DFT results

crystal & symmetry & system & theory & remark & result \\
\hline
4H-CSi & - & silicon-site arsenic neighboring interstitial oxygen, 4H polytype, charge +1, C1 symmetry, local vibrational mode: the only one, an asymmetric C-O-Si stretch & RPBE at r²SCAN's lattice & - & harmonic vibrational wavenumber 1277 cm^-1 \\
β-Si3N4(0001) with 6.0 NH2 and 6.0 NH per nm² & - & band of the skeletal bend at C bonded to three C and Hf (mixed with the C-C stretch of CH3 bonded to C; skeletal bend at CH bonded to two C and Hf; the higher in wavenumber of 2 such; 4 modes per cell) at the reacting site after the step N-H* + Hf(MeCp)2Me(OMe) → N-Hf(MeCp)2(OMe)* + CH4, 1.5 nm² cell & rev-vdW-DF2 & such values missed their lab check in r2SCAN+rVV10; the product may have lower forms; less sure, as it couples to atoms that were held & harmonic vibrational frequency (intensity-weighted average) 613 cm^-1 \\
2×1-reconstructed (100) face of silicon with one hydrogen atom chemisorbed on every dimer atom & - & band of the wag of CH2 bonded to C and Si (mixed with the rock of CH3 bonded to C; one mode per cell) at the reacting site after the step Si-H* + Si(nPr)(OMe)3 → Si-Si(nPr)(OMe)2* + MeOH, A_cell = 1.2 nm² & rev-vdW-DF2 & the product may have lower forms & ω_harm 1176 cm^-1 \\
α-cristobalite SiO2(101) with a surface NH2 density of 4.9 nm⁻² & - & gain peak (mostly the symmetric C-H stretch of CH3 bonded to Si) in the infrared difference spectrum (after less before, reacting groups only, field normal to the surface, 20 cm-1 line width) of the step N-H* + SiMe3(NMe2) → N-SiMe3* + HNMe2, A_cell = 1.6 nm² & r²SCAN+rVV10 & such values missed their lab check in r2SCAN+rVV10; one of several forms of this termination; the product may have lower forms & ω_harm 3011 cm^-1 \\
monoclinic HfO2 & - & interstitial fluorine neighboring interstitial hydrogen, charge +1, C1 symmetry, local vibrational mode: the 2nd highest of 3, a bend or wag of H across its bond to O & HSE06 at r²SCAN's lattice & - & harmonic vibrational wavenumber 944 cm^-1 \\
α-Al2O3 & R-3c & Hf on Al's site next to interstitial H, charge -2, C1 symmetry, local vibrational mode: the 3rd highest of 3, a bend or wag of H across its bonds to Al and Hf & HSE06 at r²SCAN's lattice & - & harmonic vibrational wavenumber 1111 cm^-1 \\
2×1-reconstructed (100) face of germanium with one hydrogen atom chemisorbed on every dimer atom & - & band of the rock of CH3 bonded to C (mixed with the rock of CH3 bonded to N; the highest in wavenumber of 4 such; 3 modes per cell) at the reacting site after the step Ge-H* + Hf(NEtMe)4 → Ge-Hf(NEtMe)3* + HNEtMe, A_cell = 1.3 nm² & r²SCAN+rVV10 & the product may have lower forms & harmonic vibrational frequency (intensity-weighted average) 1081 cm^-1 \\